First-principles data

tetragonal Ta<sub>2</sub>Mn<sub>3</sub>Ni (space group P4/mmm, no. 123) by r2SCAN → net spin moment 0.79 μB per atom
Ni2Ge (space group Pnma) by r2SCAN → net spin moment 0.00 μB per atom
orthorhombic K<sub>2</sub>ZnSe<sub>2</sub> (space group Ibam, no. 72) by r²SCAN+rVV10 → net spin moment 0.00 μB per atom
orthorhombic Fe<sub>3</sub>RhPd<sub>2</sub> (space group Pmm2, no. 25) by r2SCAN → net spin moment 1.84 μB per atom
trigonal NaSnC<sub>4</sub> (space group P-3m1, no. 164) by r²SCAN+rVV10 → net spin moment 0.00 μB per atom
BaAcSn2 (space group Fm-3m) by r²SCAN+rVV10 → net spin moment 0.00 μB per atom
monoclinic H<sub>4</sub>S<sub>3</sub>O<sub>6</sub>Cl<sub>6</sub> (space group C2, no. 5) by r²SCAN+D4 → net spin moment 0.00 μB per atom
CsCd2Cl5 (space group P-3m1) by HSEsol → net spin moment 0.00 μB per atom
anatase TiO<sub>2</sub> (space group I4<sub>1</sub>/amd, no. 141) by r2SCAN → net spin moment 0.00 μB per atom
tetragonal Mn<sub>4</sub>FeCo<sub>2</sub>Pt (space group P4/nmm, no. 129) by r2SCAN → net spin moment 0.00 μB per atom
orthorhombic ZnCl<sub>2</sub> (space group Pnnm, no. 58) by r2SCAN → net spin moment 0.00 μB per atom
hexagonal Ba<sub>4</sub>Cd<sub>3</sub>O<sub>4</sub>S<sub>3</sub> (space group P6<sub>3</sub>mc, no. 186) by r2SCAN → net spin moment 0.00 μB per atom
monoclinic Cs<sub>2</sub>CrF<sub>4</sub> (space group C2/m, no. 12) by r²SCAN+U → net spin moment 0.00 μB per atom
hexagonal KAu<sub>3</sub>Ga<sub>2</sub> (space group P6/mmm, no. 191) by r2SCAN → net spin moment 0.00 μB per atom
orthorhombic Mn<sub>2</sub>OCl<sub>2</sub> (space group Fdd2, no. 43) by r²SCAN+U → net spin moment 0.00 μB per atom
BeB2O4 (space group P31) by HSE06 → net spin moment 0.00 μB per atom
orthorhombic ScCoAs (space group Pnma, no. 62) by PBE → net spin moment 0.20 μB per atom
orthorhombic BeCo<sub>2</sub>O<sub>4</sub> (space group Pnma, no. 62) by r²SCAN+U → net spin moment 0.00 μB per atom
tetragonal Rb<sub>2</sub>AgVSe<sub>4</sub> (space group I-42m, no. 121) by r²SCAN+rVV10 → net spin moment 0.00 μB per atom
α-VIr (space group Cmmm, no. 65) by r2SCAN (remark: the magnetic order is undecided) → net spin moment 0.00 μB per atom
SrBeSi (space group P63/mmc) by PBE → net spin moment 0.00 μB per atom
BaMgF4 (space group Cmc21) by HSE06 → net spin moment 0.00 μB per atom
CuIrS3 (space group Cmc21) by r²SCANh → net spin moment 0.00 μB per atom
trigonal Tl<sub>4</sub>TbTe<sub>5</sub> (space group P3m1, no. 156) by r²SCAN+rVV10 (remark: 4f moments left out; the magnetic order is undecided) → net spin moment 0.06 μB per atom